r2SCAN+rVV10 run on 1T-MoS2 (P-3m1), (10-10) surface (remark: perhaps lowered by a distortion) finished: surface energy σ = 0.30 J/m2
r2SCAN run on GaAl2F7 (Pmc21), (100) surface finished: surface energy σ = 0.43 J/m2
r2SCAN run on tantalum rhenium boride (Ta₇Re₄B₄) (#71), (101) face finished: surface energy σ = 3.41 J/m2
r2SCAN run on platinum silicide (Pt₆Si₅) (#11), (103) face finished: surface energy σ = 1.57 J/m2
r2SCAN run on Co6NiCuB4 (Pm), (101) surface finished: surface energy σ = 2.67 J/m2
r2SCAN run on scandium carbide (Sc₃C₄) (#128), (001) face finished: surface energy σ = 1.78 J/m2
r2SCAN+rVV10 run on BeZn₂SnP₂Te₂ (#115), (001) face finished: surface energy σ = 0.82 J/m2
r2SCAN run on Sr₃Mg₂CdZn₃Sb₆ (#8), (101) face finished: surface energy σ = 0.37 J/m2
r2SCAN run on Ca₆CBi₂ (#225), (111) face finished: surface energy σ = 0.68 J/m2
r2SCAN run on ordered Hf₀.₅Ti₀.₅Ta₀.₅Nb₁.₅O₄N₂ (#4), (311) face finished: surface energy σ = 1.39 J/m2
r2SCAN run on Sr2SF2 (P-3m1), (0001) surface finished: surface energy σ = 0.46 J/m2
r2SCAN run on hafnium tungsten rhenium nitride (HfWRe₂N₆) (#38), (102) face finished: surface energy σ = 2.64 J/m2
r2SCAN run on Li2O (Pn-3m), (221) surface (remark: may be polar) finished: surface energy σ = 0.81 J/m2
r2SCAN run on barium aluminum niobate (Ba₂AlNbO₆) (#225), (211) face finished: surface energy σ = 1.19 J/m2
r2SCAN run on SrYAlTiO₆ (#7), (010) face finished: surface energy σ = 1.45 J/m2
r2SCAN+rVV10 run on copper magnesium cadmium telluride (Cu₂Mg₂CdTe₄) (#164), (101̄0) face finished: surface energy σ = 0.48 J/m2
r2SCAN+rVV10 run on HfGe2N4 (P-3m1), (0001) surface finished: surface energy σ = 0.26 J/m2
r2SCAN+rVV10 run on Si₂BO₄N (#176), (101̄0) face finished: surface energy σ = 1.19 J/m2
r2SCAN run on Sc3Os4In (Im-3m), (310) surface finished: surface energy σ = 1.87 J/m2
r2SCAN run on CuAl2Si2As5 (C2), (061) surface (remark: may be polar) finished: surface energy σ = 0.88 J/m2
r2SCAN+rVV10 run on (C₂H₆)(CH₄)(HCl)₂(PCl₂F) (#2), (201) face (remark: perhaps lowered by a distortion) finished: surface energy σ = 0.07 J/m2
r2SCAN+rVV10 run on copper selenide (Cu₂Se₃) (#43), (111) face finished: surface energy σ = 0.23 J/m2
r2SCAN run on intermetallic Pd₆PbSn (#123), (001) face finished: surface energy σ = 1.40 J/m2
r2SCAN+rVV10 run on Na₂Ca₅Si₄S₈ (#164), (0001) face finished: surface energy σ = 0.27 J/m2